DFT results

| crystal | space group | system | method | remark | result | observed |
|---|---|---|---|---|---|---|
| H out-diffusion at Si-terminated PtSi(011) | - | axes b < a < c, 1.3 H atoms/nm², from its most stable site 2.37 to 4.73 Å deep to that up to 2.37 Å deep, no tunneling | r2SCAN+rVV10 + harmonic transition-state theory on rescaled rev-vdW-DF2 geometries and vibrations | not checked against measurements; a lower route may have been missed | rate constant at 200 °C expressed as log₁₀(k/s⁻¹) 9.4; rate constant at 300 °C expressed as log₁₀(k/s⁻¹) 10.0; rate constant at 400 °C expressed as log₁₀(k/s⁻¹) 10.4 | - |
| silicon (100) surface in the 2×1 reconstruction with one hydrogen atom bonded to each dimer atom | - | surface Si atom (bonded to 3 Si, and to Zr of the adsorbate; level with the adsorbate-free surface's top heavy atom) beside the adsorbed product of the step Si-H* + ZrCl4 → Si-ZrCl3* + HCl, θ = 0.85 nm⁻² | r2SCAN ΔSCF on r2SCAN+rVV10 geometries | its lab check passed, but had no case like this; the product may have lower forms | Si 2p3/2 core ionization energy (relative to the vacuum level of the surface with no adsorbate, calibrated using one experimental peak) 103.63 eV; Si 2p3/2 binding energy shift relative to the substrate peak -0.22 eV; initial-state term of ΔE_B(Si 2p3/2) relative to the substrate line -0.26 eV; final-state (screening) contribution to the Si 2p3/2 binding energy shift from the substrate line 0.04 eV | - |
| non-crystalline Ta2O5 with 4.7 surface OH groups per square nanometer | - | reaction O-H* + Ru(dmpd)2 → O-Ru(dmpd)* + Hdmpd (Ru(dmpd)2 = bis(2,4-dimethylpentadienyl)ruthenium), in-plane cell area 1.27 nm² | optB88-vdW//r2SCAN+rVV10 | r2SCAN+rVV10 missed its lab check on barriers; a higher saddle may lie on the way; one patch of a glass that a learned potential made; the slab has a lower form | reaction barrier from the adsorbed state 0.48 eV; apparent activation energy relative to the separated reactants -1.03 eV | - |
| clean Ru(0001) | - | (cyclopentadienyl)tris(dimethylamido)hafnium adsorbed on a full inhibitor layer of thiophene (bound by thiophene → C4H4S*; 2.5 per nm²), less one molecule per cell,, in-plane cell area 1.57 nm² | r2SCAN+rVV10 | - | shortest distance from the molecule's Hf to an inhibitor's S 3.19 Å; precursor Hf height relative to the top of the undisturbed layer (highest heavy atom) 2.5 Å; Q_Bader(adsorbate) 0.08 e | - |
| monoclinic hafnium oxide | - | Al atom occupying a Hf lattice site, +1 charge state, excluding phonon scattering by free carriers, isotropic average | HSE06 (partly with r2SCAN force constants) + T-matrix and Boltzmann transport | the same calculation in r2SCAN missed its lab check on dopants that give free carriers; the defect's scattering is probably a little low; the host's anharmonic force constants fit less well than usual; rough, as a distortion around the defect is nearly unstable | lattice thermal conductivity κ_L (300 K, 1e17 defects/cm³) 13.0 W m⁻¹ K⁻¹; phonon thermal conductivity at 300 K and a defect density of 1 × 10¹⁸ cm⁻³ 13.0 W m⁻¹ K⁻¹; κ_L at 300 K with 1 × 10¹⁹ defects/cm³ 12.4 W m⁻¹ K⁻¹; lattice heat conductivity for 1 × 10²⁰ defects per cubic centimetre at 300 K 9.23 W m⁻¹ K⁻¹; κ_lat(300 K) at a defect concentration of 1×10²¹ cm⁻³ 4.32 W m⁻¹ K⁻¹ | - |
| isolated slab of 6 cation layers cut parallel to the (100) plane of β-Ga2O3 (space group C2/m) | - | ε_∥ = -2% (biaxial), both faces clean, (hkl) in the 12.2 × 3.0 × 5.8 Å setting | r2SCAN+rVV10 | not checked against measurements; the k-mesh can miss a band edge | VBM depth below the mean vacuum level of the two faces 7.38 eV; electron affinity referenced to the mean vacuum level of the two surfaces 4.36 eV; calculated band gap E_g (counting any surface states) 3.02 eV | - |
| O vacancy in a stack of orthorhombic Hf0.5Zr0.5O2 between W(001) electrodes | - | in Hf0.5Zr0.5O2 (orthorhombic), d = 4.1 Å from the outer electrode plane at interface 1, bonded neighbors 1 Hf + 2 Zr, 7.5x10^13 cm^-2 | hybrid DFT (HSE06) | one site in one model | electron transfer to the electrode from the defect (QTAIM/Bader), number of electrons -0.02; minimum distance across the vacancy between its Zr and Hf neighbors 3.43 Å | - |
| non-crystalline In-Ga oxide of metal composition In:Ga = 1:1 | - | O atom (bonded to 4 In; 3.04 Å from the defect) at an O vacancy (charge +2; the missing O was bonded to 3 In; nearest metals In at 1.9 Å, In at 2.3 Å, In at 2.4 Å, In at 3.1 Å and Ga at 3.2 Å) | HSE06 on r2SCAN geometries | such values missed their lab check; a learned potential made the glass | electric quadrupole coupling constant C_Q of the O-17 nucleus 1.58 MHz | - |
| extra F atom at the dangling bond of a Si atom bound to three C atoms in the vicinity of the Al2O3/4H-SiC(0001) interface | - | interface 1 (Al2O3 on the silicon face, (0001), of 4H-SiC), 0.9 Å into the 4H-SiC | hybrid DFT (HSE06) | one site in one model | total spin magnetization in charge state 0 0.00 Bohr magnetons; closest-neighbor bond length of the F atom, to Si, charge state 0 1.623 Å; atomic charge of F in the intrinsic atomic orbital basis, charge state 0 -0.50 e | - |
| cubic Ru4SrSb12 | Im-3 | - | DFT (r2SCAN) | - | length of lattice vector a 9.356 Å | a = 9.289 Å (filled skutterudite) |
| gas-phase dissociative electron attachment e⁻ + Sc(SiMe3)Cl2 → ScCl2⁻ + SiMe3 | - | - | ωB97M-V//ωB97X-D3(BJ) | not checked against measurements | 0 K thermochemical threshold energy 0.70 eV | - |
| aqueous [SnCl(OH)4(H2O)]⁻/[SnCl(OH)2]⁻ redox couple (reduction consumes 2 H⁺ and 2 e⁻ and releases 3 H2O) | - | - | r2SCAN-D4/SMD//B3LYP-D4 with no outer waters | the same calculation in ωB97M-V/SMD missed its lab check; the method's mean absolute error on like measurements is 0.26 V | E° vs SHE 0.22 V | - |
| cubic ruthenium monosilicide | Pm-3m | H diffusing interstitially, rate-limiting transition state for 3D diffusion, H with 3 Ru and 2 Si neighbors | DFT (r2SCAN) | - | energy ħω of the lower of the two H modes transverse to the diffusion path (frozen lattice) 151 meV; vibrational quantum of H for the higher of two modes orthogonal to the reaction coordinate (rigid host) 179 meV | - |
| splitting of the Nb–N bond of NbO(OH)2-NHNbO(OH)2 (a molecular model of the oxidised surface of niobium nitride) on reaction with HCl in water | - | explicit solvation by 3 extra waters, 1 molar etchant in preassociated form, bond from metal to entering group formed first | ωB97M-V/SMD//B3LYP-D4 | this method missed its lab check; no saddle was found, so a constrained structure stands in for it; includes the metal's uptake of water; the metal may hold too few waters; forms with a further bridge, which can be much lower, were left out | electronic energy of the second transition state (Nb–N bond breaking) with respect to the isolated reactants -129.9 kJ/mol | - |
| a-Si3N4 with 4.3 NH2/nm² and 4.3 NH/nm² | - | reaction N-H* + MoO2(acac)2 → N-MoO2(acac)* + Hacac (MoO2(acac)2 = bis(acetylacetonato)dioxomolybdenum) at a full inhibitor layer of acetic acid (bound by AcOH + NH2* → C2H3O2* + NH3; 4.3 per nm²), in-plane cell area 1.16 nm² | optB88-vdW//r2SCAN+rVV10 | not checked against measurements; an unconfirmed saddle; its edge-sharing tetrahedra may be unusually reactive; one patch of a glass that a learned potential made; the slab has a lower form | apparent activation energy relative to the separated reactants 0.75 eV; reaction barrier from the adsorbed state 2.01 eV; ΔE‡ shift of the TS level by the inhibitor (inhibited − uninhibited, best site on each) 1.40 eV | - |
| orthorhombic Pca2₁ ZrO2 | - | (111)-oriented film under -3% epitaxial (biaxial) strain, coherent switching by the shift-across (SA) path through Pbcm | r2SCAN+rVV10 | - | transition-state cell volume normalized per cation site 32.15 Å^3; calculated band gap E_g (at the transition state) 4.54 eV | - |
| the gas-phase ion-pair formation e⁻ + GaF3(OMe2) → GaF3⁻ + Me2O⁺ + e⁻ | - | - | B2GP-PLYP-D3(BJ)//ωB97X-D3(BJ) | not checked against measurements | 0 K thermochemical threshold energy 9.36 eV | - |
| CH3CHCH2 adsorbed on Si-terminated C49-TiSi2(021) (axes a < c < b) | - | - | rev-vdW-DF2 | this method missed its lab check | adsorption energy E_ads (negative = bound) -1.12 eV; energy of formation from CH4(g) and H2(g) 1.71 eV | - |
| gas-phase reaction CF2CCHC(CF2)OH → CF2CCC(CF2)OH + H | - | - | a collision-limit estimate on PBE0-D3(BJ) with Lindemann falloff | not checked against measurements | log10 of an upper bound on the rate constant in s⁻¹ at 300 °C, in 100 Pa of N2 -15.3 | - |
| van der Waals stack of two oppositely oriented SnS2 monolayers in the AbC AcB arrangement | - | under a normal load of 1 GPa, stacking sequence read from the bottom, uppercase = anion | rev-vdW-DF2 | not checked against measurements; sensitive to the choice of valence shells | interlayer separation measured between the facing planes of atoms 2.775 Å | - |
| the gas-phase reaction S(OiPr)2 → S(OiPr) + OiPr | - | - | PBE0-D3(BJ) | - | r(S-O), leaving ligand, reactant geometry 1.626 Å; total Wiberg-Mayer bond index to the leaving ligand 0.91; inverse compliance constant of the breaking bond 404 N/m; net Bader charge on the leaving group in the reactant -0.57 e; vertical electronic dissociation energy (unrelaxed fragments) 279 kJ/mol | - |
| hexagonal germanium dioxide | - | interstitial C atom, in the lowest-lying minimum on its diffusion path | DFT (r2SCAN) | a rival form or path lies close; not checked against measurements | V_rel (q = 0) 18.4 Å^3 | - |
| aqueous equilibrium [TeO(OH)5]⁻ + C2H2O4 ⇌ [TeO(C2O4)(OH)3]⁻ + 2 H2O | - | ligand, in any protonation state: oxalate | ωB97M-V/SMD//B3LYP-D4 with 12 explicit outer waters plus a DLPNO-CCSD(T) correction found without them | not checked against measurements, and ωB97M-V/SMD's mean absolute error on binding constants is 1.8 log units | log K_eq at 25 °C 2.6 | - |
| α-cristobalite SiO2(101) surface with a single-silanol density of 4.9 nm⁻² | - | reaction O-HfCl3* + H2S → O-HfCl2(SH)* + HCl (co-reactant's ligand exchange; following O-H* + HfCl4 → O-HfCl3* + HCl; the grafted Hf is bonded to one O and one OH of the surface), in-plane supercell area 1.63 nm² | r2SCAN+rVV10 | the saddle covers only part of the step; the saddle may be that of another motion | R(Hf-S) in the transition-state geometry, new bond 2.49 Å; R(H-O) in the transition-state geometry, new bond 0.99 Å; R(H-Cl) in the transition-state geometry, new bond 1.60 Å; TS bond length of the S–H bond that is cleaved 2.40 Å; TS bond length of the O–H bond that is cleaved 1.15 Å; TS bond length of the Hf–Cl bond that is cleaved 2.63 Å | - |